According to HSE06 on r2SCAN geometries, an O atom (neighbours In at 2.09 Å (which has 5 O), In at 2.13 Å (4 O), In at 2.14 Å (5 O), In at 2.43 Å (7 O); 2.78 Å from the defect) at an O vacancy (charge +1; the missing O was bonded to 2 In and 1 Ga; nearest metals In at 1.8 Å, In at 2.2 Å, Ga at 2.8 Å, In at 3.2 Å and In at 3.5 Å) in amorphous In-Ga-Zn-O (In:Ga:Zn = 10:1:1) (remark: a learned potential made the glass; it may ionize in a larger cell; this form is never the stable one in HSE06) has a local s spin magnetization inside the PAW sphere of 0.008 electrons and a np↑ − np↓ within the atomic PAW sphere of 0.062 electrons.

According to HSE06 on r2SCAN+rVV10 geometries, monolayer CuBiP2S6 with a CuInP2S6-type structure (uniform polarization reversal at fixed lattice) (remark: not checked against measurements; not at this method's own saddle) has a switching barrier of 199.52 meV per 10-atom cell.

At the r2SCAN+rVV10 level, a freestanding (100)-oriented ZrO2 thin film 6 cation layers thick, cut from the ferroelectric orthorhombic Pca2_1 phase (polar axis c, with 2 × (O replaced by 2 F) on each face per 26 Å² cell) (remark: not checked against measurements; the bare film is only metastable) shows an energy of the exchange reaction between the bare film and HF, evolving H2O, per O replaced by 2 F (negative if exothermic) of -2.301 eV and an ionization energy shift with respect to the bare film (referenced to the bulk band edge, average of both faces) of 1.59 eV.

According to DD-PBE0 on HSE06 geometries, a pair made of Al-site Sc and a N vacancy (Sc_Al–V_N) in w-AlN (charge -2, spin 1/2, about C1 symmetry, nucleus: Sc with 3 N at 2.13 to 2.18 Å, part of the defect and with the most spin) has a spin-up minus spin-down electron count in the atom's Voronoi cell of 0.356 electrons.

According to r²SCAN, a Zn atom (bonded to 3 O; to 4 O without the defect; 2.56 Å from the defect) at an O vacancy holding one H (charge -1; as H on metal; the missing O was bonded to 1 Ga and 3 Zn; nearest metals Ga at 1.8 Å, Zn at 2.6 Å, Zn at 2.6 Å, Zn at 2.7 Å and Ga at 2.8 Å) in amorphous Ga-Zn-O with Ga:Zn = 1:1 (remark: not checked against measurements; a learned potential made the glass; metals trap two of the electrons; includes a lasting rearrangement of the glass; without the cell's charged background, about 0.2 eV higher per unit of positive charge; with the core hole its sign may differ) has a Zn 1s XPS binding energy shift (initial-state approximation) referenced to the mean of all Zn sites in the defect-free film of 0.92 eV and a Zn 1s binding energy shift in the initial-state approximation, relative to the same atom without the defect of 0.90 eV.

At the harmonic transition-state theory on rev-vdW-DF2 level, the reaction Mo(CH3C(CH2)(CH3)N)((CH3)3CN)(N(CH3)2)2* → Mo((CH3)3CN)(N(CH3)2)2* + CH3C(CH2)(CH3)N* on Mo/Si-terminated tetragonal MoSi2(110) (remark: this method missed its lab check on barriers; the barrier may be too low, as DFT didn't follow the whole path) shows a log10(kf/s⁻¹) at 200 °C of 8.0, a log10(kf/s⁻¹) at 300 °C of 9.0, a log10(kf/s⁻¹) at 400 °C of 9.7 and a base-10 logarithm of the per-site reverse rate constant in s⁻¹ at 300 °C and unit coverages of -3.4.

According to r2SCAN + T-matrix and Boltzmann transport, In-site Y (Y_In) in c-In2O3 (C2-symmetric In site, charge +2, no free-carrier scattering) (remark: this method missed its lab check on dopants that give free carriers; the defect's scattering is probably a little low) has a 300 K lattice thermal conductivity at a defect density of 1E17 cm-3 of 13.4 W m-1 K-1, a phonon heat conductivity for 1 × 10¹⁸ defects per cubic centimetre at 300 K of 13.4 W m-1 K-1, a 300 K lattice thermal conductivity at a defect density of 1E19 cm-3 of 13.1 W m-1 K-1, a phononic thermal conductivity at 300 K with 1 × 10²⁰ defects per cubic centimeter of 11.1 W m-1 K-1 and a phonon thermal conductivity at 300 K and a defect density of 1 × 10²¹ cm⁻³ of 6.31 W m-1 K-1.

At the ωB97M-V//ωB97X-D3(BJ) level, the vapor-phase oxidative addition (OA) step Pt(CH3)2(CO)2 + H2O → PtH(CH3)2(OH)(CO)2 (remark: this method missed its lab check on transition metals' reaction enthalpies; the path may end in a higher isomer of the product) shows a H(products) − H(reactants) at 298 K of 134.0 kJ/mol, a reaction Gibbs energy ΔrG at 100 °C and 1 bar of 187.7 kJ/mol, a reaction Gibbs energy ΔrG at 200 °C and 1 bar of 202.3 kJ/mol, a reaction Gibbs energy ΔrG at 300 °C and 1 bar of 216.8 kJ/mol and a reaction Gibbs energy ΔrG at 400 °C and 1 bar of 231.1 kJ/mol.

At the r2SCAN+rVV10 level, a free-standing TiO2(110) thin film (rutile, P42/mnm, 6 cation layers) (2×1 cell, bare, doped with 2 Y for Ti and 1 O vacancy per 38 Å² cell, dopants in the second cation layer) (remark: this method missed its lab check) shows a ΔE_seg of Y from the middle of the slab (favorable if < 0) of -0.234 eV per Y.

According to HSE, La on Hf's site next to interstitial Cu in monoclinic HfO2 (P21/c) (charge -1, spin 1/2, about C1 symmetry, nucleus: Hf with 7 O at 2.03 to 2.29 Å, 4.31 Å from the atom with the most spin) (remark: this charge is never the stable one) has a spin-up minus spin-down electron count in the atom's Voronoi cell of 0.019 electrons, an integrated s spin density inside the atomic PAW sphere of 0.001 electrons, a Np↑ − Np↓ in the atom's PAW sphere of 0.001 electrons and a d contribution to the site's PAW-sphere spin magnetisation of 0.018 electrons.

According to PBE0-D3(BJ)//ωB97X-D3(BJ), oxygen atom transfer between Ir(CH2CHCH2)(CO)3 and N2O to give IrO(CH2CHCH2)(CO)3 and N2 in the gas phase (remark: the same calculation in ωB97M-V missed its lab check on activation energies; a far lower saddle may exist) has a TS enthalpy at 298 K relative to separated reactants (singlet pathway, step 2 of 2) of 27.2 kJ/mol.

According to optB88-vdW//rev-vdW-DF2, the Al(CH3)3* → Al(CH3)2* + CH3* step on a mixed Al/Sc-terminated Al3Sc(111) slab carrying 4.3 co-adsorbed N(CH3)2 per nm² (1.16 nm² cell) (remark: the same calculation in rev-vdW-DF2 missed its lab check on clean surfaces' barriers; the saddle has no imaginary mode on a rigid slab; the layer rearranges into a higher form than its reference, and a lower one may exist; the barrier may be too low, as DFT didn't follow the whole path) has a reverse activation barrier from the separately adsorbed products of 1.33 eV and a transition-state energy referenced to the vapor-phase reactant of 0.26 eV.

According to r2SCAN-D4/SMD//B3LYP-D4, acidic W–O hydrolysis (cluster: WO2(OH)-OWO2OH, model for: WO3, etchant: aq. H3O⁺) (no further explicit waters, etchant at 1 mol/L, hydrolysis) (remark: this method missed its lab check; includes the metal's uptake of water; the metal may hold too few waters; with so few waters the separated reactants lie too high, so the etchant seems too reactive; forms with a further bridge, which can be much lower, were left out) has a Gibbs energy change ΔG for forming the prereaction complex from the separated reactants at 25 °C of -16.6 kJ/mol and a ΔGPC relative to isolated reactants (T = 25 °C) of 19.9 kJ/mol.

At the RPBE at r2SCAN's lattice level, a pair made of O-site F and Si-site P (F_O–P_Si) in hafnon (HfSiO4) (charge -4, C1 symmetry, local vibrational mode: the 3rd highest of 3, mostly of atoms other than the defect's P and F, in a phonon gap) (remark: its lab check passed, but had no case like this; may lie within the host's longitudinal optical band) shows a vibrational frequency in the harmonic approximation of 686 cm^-1.

At the RPBE//rev-vdW-DF2 level, H2O2 adsorbed on Mo(110) precovered with 12.5 CO per nm² (1.12 nm² cell) (remark: the same calculation in rev-vdW-DF2 missed its lab check on clean surfaces) shows an energy of adsorption (negative = exothermic) of 1.01 eV.

At the r2SCAN with semicore states level, an O atom (bonded to 1 In and 3 Zn at 1.95 to 2.19 Å) in amorphous In-Zn oxide (In:Zn = 2:1) (defect-free, quenched sample 3) (remark: such values missed their lab check; a learned potential made the glass) shows a C_Q(¹⁷O) of -0.85 MHz.